Simulation summary

With HSE06, we obtain for W in an interstitial position in α-aluminium oxide (charge +1, spin 1/2, about Ci symmetry, nucleus: Al with 6 O at 1.79 to 2.22 Å and 1 W at 2.28 Å, 2.28 Å from the atom with the most spin, mean of 2 alike) (remark: the isotropic part lacks core polarization) a principal ²⁷Al hyperfine value (smallest in size) of -24.0 MHz, a principal ²⁷Al hyperfine value (middle in size) of -25.8 MHz and a principal ²⁷Al hyperfine value (largest in size) of -26.5 MHz.